First-principles data

At the PBEsol on r²SCAN+rVV10 geometries level, Y in place of Hf paired with a vacancy of O at the 180° domain wall on (010) in polar orthorhombic (Pca21) HfO2 (with the tetragonal pattern reversed and the polar layers in register, which is locally Pbca, charge +1, defect at (0, 0, 0) and (0.25, -0.25, 0.25) of the non-polar parent's cell, 3-fold O site, one defect per 53 Å² of wall, wall moving with oxygen staying in its cation tetrahedron) (remark: not checked against measurements; a lower path may be missing; uncorrected for its images' field, which can attract the wall) shows an activation energy for the domain wall to step through the defect (easier direction) of 0.482 eV, an energy barrier for the DW to step through the point defect, hard direction of motion of 0.483 eV, an overall energy barrier for the domain wall to pass the defect, easier direction of 1.989 eV and an overall DW propagation barrier across the defect site (harder direction) of 2.178 eV.